Compound, Symmetry, Functional, Remark, Mixing enthalpy with respect to R3m CaPdAlGe and R3m CaAuAlGe [meV/atom]
Ca2PdAuAl2Ge2, "Pm, #6", r2SCAN-L, doubtful: it includes the strain energy of another functional's geometry, -6.561